* barium hexafluorophosphate [P-3m1]: DD-r2SCANH with spin-orbit coupling excess of the least direct gap over the band gap by DD-r2SCANH 0.04 eV
* YBi3O6 [R-3]: DD-r2SCANH with spin-orbit coupling excess of the least direct gap over the band gap by DD-r2SCANH 0.11 eV
* half-Heusler NaMgP [F-43m]: DD-r2SCANH excess of the least direct gap over the band gap by DD-r2SCANH 0.03 eV
* Sr2Lu6O11 [C2/m]: DD-r2SCANH with spin-orbit coupling excess of the least direct gap over the band gap by DD-r2SCANH 0.03 eV
* Cs2LiGaP2 [Ibam]: DD-r2SCANH with spin-orbit coupling excess of the least direct gap over the band gap by DD-r2SCANH 0.03 eV
* Ba2PbHfO6 [Fm-3m]: DD-r2SCANH with spin-orbit coupling excess of the least direct gap over the band gap by DD-r2SCANH 0.14 eV
* SrPbHgWO6 [R3]: DD-r2SCANH with spin-orbit coupling excess of the least direct gap over the band gap by DD-r2SCANH 0.00 eV
* Lu3O4Cl [Cmcm]: DD-r2SCANH with spin-orbit coupling excess of the least direct gap over the band gap by DD-r2SCANH 0.00 eV